* Sr2NbO4 (space group I4/mmm), (100) slab, t_film = 8.0 Å: DFT-HSE06 average DOS within approximately ±0.2 eV of the Fermi level 0.222 states/eV per atom
* Sc5Ge3 (space group Fmmm), Mo replacing Sc (14-fold site), 1/20 substitution: PBEsol+DMFT maximum PM-phase persistent d-shell moment 0.121 μB, largest instantaneous d-shell magnetic moment 1.685 μB
* Rb2GeCl4Br2 (space group I4/mmm), neutral vacancy on the Rb sublattice, 36-atom supercell, referenced to the pure elements: MACE-MPA-0 (machine-learned potential) formation enthalpy 3.97 eV
* TiTa (space group P4/nmm), (100) slab, t_film = 4.9 Å: DFT-r2SCAN average distance from each atom to its closest neighbor 2.740 Å, slab thickness d between the centres of the outermost atoms 3.080 Å, minimum interatomic distance 2.733 Å
* Al4GaB7P12 (space group Cm), near pair: DFT-PBEsol (remark: doubtful: the cell isn't fully relaxed) average DOS within approximately ±0.4 eV of the Fermi level 0.059 states/eV per atom, pair binding energy (negative = bound) -0.469 eV
* La2CdZnAs2O2 (space group P-4m2), neutral Zn vacancy, 32-atom cell, from the pure elements: DFT-PBEsol (remark: doubtful) formation enthalpy 1.17 eV
* ordered Mg0.4Cd0.2Zn0.4Se (space group I-4m2), (100) slab, t_film = 6.2 Å: DFT-HSE06 surface energy 0.43 J m-2
* Sc3Mn2PdGe3 (space group Amm2), (010) slab, t_film = 5.6 Å: DFT-HSE06 (remark: not the ground state) average DOS within approximately ±0.2 eV of the Fermi level 0.434 states/eV per atom, spin polarization near the Fermi level 49.74 %, largest atomic spin magnetic moment 4.157 μB
* Ca2PdCuAl4 (space group Amm2): DFT-r2SCAN average DOS within approximately ±0.2 eV of the Fermi level 0.385 states/eV per atom
* Rb2PdH4 (space group I4/mmm): DFT-PBEsol low-frequency dielectric constant 6.0
* TiTaAl2 (space group P4/mmm), neutral vacancy on the Al sublattice, 32-atom supercell, referenced to the pure elements: DFT-PBEsol formation enthalpy 3.00 eV
* BaCaIrGa (space group R3m): DFT-PBEsol average volume per atom 31.3 Å³/atom
* ordered Ta0.5Nb0.5Co3 (space group P4/mmm): DFT-PBEsol average volume per atom 11.5 Å³/atom
* CuAlTe2 (space group Pm), two-dimensional crystal, number of layers: 1: r²SCAN+D3(BJ)+SOC heat of formation -0.24 eV atom⁻¹
* Sr6PtNi (space group P-31c), Pd replacing Pt, 1/4 substitution: DFT-r2SCAN unit-cell parameter a 7.381 Å, cell parameter along the c axis 14.23 Å, mean distance between the dopant and its 6 nearest neighbours 3.043 Å, lattice volume change on a per-atom basis 0.222 %
* La5Sn3O (space group P63/mcm), P replacing O, 1/4 substitution: TM (remark: doubtful: it includes the strain energy of another functional's geometry) ΔE_sub 2.98 eV
* In2SSe2 (space group C2/m): rVV10 (remark: doubtful) orientationally averaged effective hole mass (harmonic average) 0.721 m_e
* Zr2Ta2WC5 (space group C2/m), neutral vacancy on the C sublattice (next to 2 Ta and 4 Zr), 30-atom supercell, referenced to the pure elements: DFT-PBEsol formation enthalpy 0.49 eV
* CaPdBi, (110) surface slab, roughly 7 Å in thickness, outermost Ca sites occupied by Y: DFT-r2SCAN (remark: doubtful) average DOS within approximately ±0.2 eV of the Fermi level 0.714 states/eV per atom
* MnPd10 (space group C2/m), (100) slab, t_film = 13.4 Å: DFT-PBEsol average DOS within approximately ±0.2 eV of the Fermi level 1.589 states/eV per atom, spin polarization near the Fermi level 7.08 %, largest atomic spin magnetic moment 3.854 μB
* GeRhTe3 (space group R-3), two-dimensional crystal, 3-layer slab: HSE06+D3 cleavage energy Ecl 0.28 J m-2
* RbTlCdSe2 (space group C2/m), (010) surface, 6.6 Å film: DFT-HSE06 CBM depth below vacuum 2.15 eV
* CoNi3GeSi3 (space group R3), Sn replacing Ge, 1/4 substitution: r²SCAN+rVV10 ΔE_sub 0.99 eV
* Ge6SnSe8, neutral Ge vacancy in a sheet, 30-atom cell: DFT-HSE06 valence band maximum below the vacuum level 5.72 eV
* Sc6As2P3S (space group P-1), Zr replacing Sc (next to 1 As, 3 P and 2 S), 1/18 substitution: HSEsol average DOS within approximately ±0.4 eV of the Fermi level 0.190 states/eV per atom
* LaPt3B (space group P4mm), Au replacing Pt (9-fold site), dopant: Au, 5.56%: DFT-r2SCAN average DOS within approximately ±0.4 eV of the Fermi level 0.274 states/eV per atom
* ordered Ba0.5Sr0.5Cl2 (space group R-3m), (11-20) slab, t_film = 7.5 Å: MACE-MPA-0 (machine-learned potential) surface energy 0.26 J m-2
* Sn2AsTe (space group R3m), (11-20) slab, t_film = 8.2 Å: r²SCAN+rVV10 average DOS within approximately ±0.2 eV of the Fermi level 0.174 states/eV per atom
* ordered TiVGe0.5Si0.5 (space group P4mm), Ta replacing vanadium, 1/8 substitution: DFT-HSE06 ΔE_sub 0.54 eV
* MgHgS2, (010) film, about 9 Å thick (on the ordered crystal's own axes), with Pb for the outermost Hg: PBEsol+U CBM depth below vacuum 4.76 eV
* WTiC2 (space group P31m), Ta substituting for Ti (3-fold site), 1 in 9: DFT-PBEsol ΔE_sub 0.02 eV
* LuAlH5F (space group I4mm): r²SCAN+D4 (remark: doubtful: it includes the strain energy of another functional's geometry) ΔH_mix relative to LuAlF6 (Fm-3m) and LuAlH6 (Fm-3m) 6.114 meV atom⁻¹